DFT results

molybdenum monocarbide (MoC) [P-6m2, No. 187], vacancy-assisted Au migration, substitutional on the C site, paired with V_C by DFT-r2SCAN (remark: this method missed its lab check; an upper bound) => activation energy of diffusion at a fixed vacancy concentration 2.39 eV
holmium-doped ZrO$_2$, monoclinic P21/c polymorph, 12.5% cation-site substitution, 3.12% of O sites vacant as compensation, fully relaxed, single Zr$_{28}$Ho$_4$O$_{62}$ SQS by r2SCAN+rVV10 (remark: not checked against measurements) => ⟨ε$_∞$⟩ 4.73
the reactant complex of the gas-phase protolysis MoOF4 + H2O2 → MoO(OOH)F3 + HF, singlet by r2SCAN-D4//ωB97X-D3(BJ) (remark: not checked against measurements) => relative enthalpy ΔH at 298 K (isolated reactants taken as zero) -60.7 kJ/mol
Ni(tmeda)Cl$_2$* + AlH(CH$_3$)$_2$* → Ni(tmeda)Cl* + AlH(CH$_3$)$_2$Cl* on Al-terminated NiAl(100), tmeda: tetramethylethylenediamine by optB88-vdW//rev-vdW-DF2 (remark: the same calculation in rev-vdW-DF2 missed its lab check; the barrier may be far too high, as the path may not begin at the reactant's lowest pose; only an estimate, as no saddle converged) => activation energy relative to the separately adsorbed reactants 0.31 eV
ferroelectric LiNbO3 [R3c], Ir on Nb's site, with the pure elements as reservoirs by DFT-HSE06 (remark: a hybrid suits this metal reservoir poorly; not checked against measurements) => midgap formation energy 8.45 eV, thermodynamically stable charge state at E$_F$ = E$_{VBM}$ + E$_g$/2 0.00 e, defect formation energy at the valence band maximum (q = +4) 3.63 eV, defect formation energy at the valence band maximum (q = +3) 4.25 eV, defect formation energy at the valence band maximum (q = +2) 5.09 eV, defect formation energy at the valence band maximum (q = +1) 6.17 eV
hydroxylated MgO(111) (13.1 bridging OH/nm²), O atom (in C5H7O2, which has no bond to the surface; bonded to C; accepting 2 H bonds from O; one of 2 alike) of reacted acetylacetone (enol) (split into C5H7O2 (with no bond to the surface) and H (on O)), adsorption density 1.09 nm⁻² by PBEsol ΔSCF on r2SCAN+rVV10 geometries (remark: other products may be lower) => E$_B$(O 1s) (adsorbate-free surface E$_{vac}$ = 0, calibrated to one experimental line) 534.57 eV, ΔE$_B$(O 1s) relative to the substrate line 2.21 eV
fcc Rh Σ3(112)[1-10] symmetrical tilt grain boundary with Ge solute, Rh substitutional site, 0.5 Å off the boundary plane, 1 solute/0.71 nm² by DFT-r2SCAN (remark: this method missed its lab check) => E$_{seg}$ relative to a substitutional site in bulk Rh (negative if bound) -0.32 eV
Si(100)-(2×1) surface with every surface dimer terminated by one Br per atom, etch step (*Si)2SiBr2 + F(g) → (*Si)SiBr2F + *Si• (F• breaking the Si-Si back bond; once the site has reacted with 1 Br2), simulation cell with a 1.18 nm² cross-section parallel to the surface by r2SCAN+rVV10 (remark: not checked against measurements; includes the strain of a crowded layer; one ligand starts as a bridge to another atom; other bonds change too) => reaction energy from the separated reactants to the product, at the best site found -4.76 eV
a-InGaZnO (In:Ga:Zn = 2:1:3), O atom (neighbours Zn at 1.91 Å (which has 4 O), In at 2.06 Å (5 O), In at 2.14 Å (4 O); 3.15 Å from the defect) at an O vacancy (charge 0; the missing O was bonded to 1 In and 3 Zn; nearest metals In at 1.4 Å, Zn at 1.9 Å, Zn at 2.0 Å, Zn at 2.2 Å and Zn at 3.2 Å) by DFT-r2SCAN (remark: not checked against measurements; a learned potential made the glass; with the core hole its sign may differ) => O 1s BE shift (initial state only) vs. mean O BE of the defect-free film -0.21 eV, initial-state chemical shift of the O 1s XPS binding energy from the same atom's defect-free value -0.56 eV
the reaction H2* → 2 H* on Si-terminated IrSi(011) (axes b < a < c) precovered with 7.6 Si per nm², 1.57 nm² cell by RPBE//rev-vdW-DF2 => activation energy (E$_a$) relative to the adsorbed reactant state 0.45 eV, E$_{TS}$ − E(separately adsorbed products) 1.35 eV, E$_{TS}$ − E(gas-phase reactant) 0.49 eV
loss of one F atom from adsorbed CH$_3$F to the Al/Ru-terminated RuAl(110) surface, leaving CH$_3$* and F* by harmonic transition-state theory on RPBE//rev-vdW-DF2 (remark: the saddle is mainly another motion than the bond's breaking; further bonds break past the saddle) => log10 of the backward rate constant in site⁻¹ s⁻¹ at 300 °C and unit coverages -1.3, log10 of the reaction probability per gas-surface collision at 300 °C -8.4
the reaction AlH(CH3)2* → AlH(CH3)* + CH3* on Al-terminated Al3Ti(110) precovered with 10.0 Cl per nm², 1.4 nm² cell by r2SCAN+rVV10//rev-vdW-DF2 (remark: the same calculation in rev-vdW-DF2 missed its lab check on clean surfaces' barriers; the surface itself rearranges; an adsorbed state may be short-lived; the layer has a lower arrangement that the search missed; may include a further rebuilding of the surface; only an estimate, as no saddle converged; the top lies below the separated reactants or products) => activation energy (E$_a$) relative to the adsorbed reactant state 1.07 eV
Re5/Ir(111), most stable structure located, not reacted with the substrate by DFT-PBEsol (remark: the same calculation in r2SCAN+rVV10 missed its lab check) => E$_b$ = [n E$_{adatom}$/slab − E$_{cluster}$/slab − (n − 1) E$_{slab}$]/n 1.04 eV, detachment energy of one atom to an isolated adatom 1.65 eV, energy per atom relative to the bulk metal 1.43 eV, binding energy per atom relative to free atoms (positive = bound) 7.35 eV, energy required to break up into separate 3- and 2-atom clusters on the surface 2.08 eV
a-InGaZnO (In:Ga:Zn = 1:2:1), Ga atom (neighbours O at 1.87, 1.87, 1.89, 2.01 and 2.16 Å; nearest metal Zn at 2.83 Å; 2.48 Å from the defect) at an O vacancy (charge +2; the missing O was bonded to 2 Ga and 1 Zn; nearest metals Ga at 2.5 Å, Zn at 2.7 Å, Ga at 2.7 Å, Ga at 2.9 Å and Ga at 3.1 Å) by r2SCAN ΔSCF (remark: not checked against measurements; a learned potential made the glass; without the cell's charged background, about 0.2 eV higher per unit of positive charge) => Ga 2p BE shift vs. mean Ga BE of the defect-free film 0.77 eV
zirconium (Zr) [P6$_3$/mmc, No. 194], Bi in solid solution by PBEsol on r2SCAN geometries (remark: the same calculation in r2SCAN missed its lab check on differences between solutes) => Q$_{vac}$ (equilibrium, from the most stable site) 2.69 eV
aminated monoclinic HfO2(001), with 3.8 bridging NH2 and 3.8 bridging OH per nm², Cl atom (bonded to B, and to Hf of the surface; accepting an H bond from N) of intact adsorbed BCl3, coverage 0.95 per nm² by r2SCAN ΔSCF on r2SCAN+rVV10 geometries (remark: its lab check passed, but had no case like this; the surface is metastable, as it has a lower form) => E$_B$(Cl 2p3/2) (adsorbate-free surface E$_{vac}$ = 0, calibrated to one experimental line) 203.62 eV
hafnium(IV) sulfide (HfS$_2$) [P-3m1, No. 164], 1T, shear along [1-100] on (0001), with the other stress components fully relaxed by r2SCAN+rVV10 (remark: not checked against measurements; the indices depend on the axes' setting, which may be turned 180° about c from the usual one) => engineering shear strain at peak shear stress 8.7 %
SiHI$_2$ on the Ni-terminated (100) surface of δ-Ni$_2$Si (axes b < a < c) bearing 5.7 CO species per nm², 1.05 nm² of surface per periodic cell by RPBE//rev-vdW-DF2 (remark: the same calculation in rev-vdW-DF2 missed its lab check on clean surfaces; the layer rearranges into a higher form than its reference, and a lower one may exist; an adsorbed state may be short-lived) => E$_{ads}$ − E$_{ads}$(clean surface), positive if weaker 1.32 eV
aqueous hydrolytic cleavage of the B-O linkage of the anion [BF$_3$-OSiH$_3$]⁻ (model of BSG), adduct-free direct route in pure H₂O, 3 explicit waters in addition to the reactants by ωB97M-V/SMD//B3LYP-D4 (remark: this method missed its lab check) => Gibbs free energy of association of the separated reactants into the reactant complex at 25 °C 14.0 kJ/mol, Gibbs energy of the transition state relative to the separated reactants (B-O forms and B-O breaks, 25 °C) 158.0 kJ/mol, Gibbs free energy of the product complex relative to the separated reactants at 25 °C 25.2 kJ/mol
N on O's site in amorphous In-Ga-Zn oxide (In:Ga:Zn = 3:1:1), at an O site originally bonded to Zn at 1.92 Å, In at 2.06 Å, In at 2.08 Å by DFT-HSE06 (remark: a learned potential made the glass; not checked against measurements, and a related check on crystals missed; one site in one model; includes a lasting rearrangement of the glass) => (1+/1-) thermodynamic transition level above the valence band edge 1.70 eV
tantalum heminitride (Ta$_2$N) [P-31m, No. 162], Fe in an interstitial position by optB86b-vdW on r2SCAN geometries (remark: not checked against measurements) => dissolution energy of Fe, referenced to bulk Fe 4.06 eV
wurtzite aluminium nitride [P6$_3$mc, No. 186], Fe-on-Al substitution, charge -1, spin 2, about Cs symmetry, nucleus: N with 3 Al at 1.84 Å and 1 Fe at 2.08 Å, 2.08 Å from the atom with the most spin by DFT-HSE06 => isotropic hyperfine parameter A$_{iso}$ of ¹⁴N 2.40 MHz, axial part b of the ¹⁴N hyperfine interaction (A∥ = a$_{iso}$ + 2b) 0.50 MHz, ¹⁴N quadrupole coupling constant e²qQ/h -0.23 MHz, η$_{EFG}$ 0.42, Voronoi spin population of the atom 0.055 electrons, s-orbital spin population in the atom's PAW sphere 0.003 electrons
surface reaction Hf(NH)F₃(ads) → Hf(HF)NF₂(ads) on HfN(100) with Hf/N termination by optB88-vdW//rev-vdW-DF2 (remark: this method puts whole depositions too far uphill) => reaction energy for separately adsorbed reactants and products 3.04 eV
a-Ga-Zn-O (cation ratio Ga:Zn = 1:1), Zn atom (bonded to 4 O; 2.28 Å from the defect) at an O vacancy holding two H (charge +2; as one H on metal and a hydroxyl; the missing O was bonded to 2 Ga and 1 Zn; nearest metals Ga at 1.7 Å, Ga at 1.9 Å, Zn at 2.3 Å, Zn at 2.7 Å and Ga at 3.4 Å) by DFT-r2SCAN (remark: not checked against measurements; a learned potential made the glass; without the cell's charged background, about 0.2 eV higher per unit of positive charge; with the core hole its sign may differ) => Zn 1s BE shift (initial state only) vs. mean Zn BE of the defect-free film 0.66 eV, initial-state chemical shift of the Zn 1s XPS binding energy from the same atom's defect-free value 0.39 eV